When CdPb5Te6 in C2/m, monoclinic (+3% uniaxial deformation along [010]) is calculated with DFT-PBE (remark: without LO-TO splitting), the highest zone-center phonon frequency is 111 cm⁻¹.
We ran DFT-PBE on BiBaAg in P-6m2, hexagonal (remark: without LO-TO splitting) and found that its highest zone-center phonon frequency is 131 cm⁻¹.
We ran PBE+D3(BJ) on a sheet of GaS (uniaxial strain of +1% in the sheet plane, transverse to the shortest primitive vector) (remark: without LO-TO splitting) and found that its highest zone-center phonon frequency is 355 cm⁻¹.
We ran SevenNet-l3i5 (machine-learned potential) on TiZrSn2O6 in P4/mmm, tetragonal (remark: without LO-TO splitting) and found that its highest zone-center phonon frequency is 756 cm⁻¹.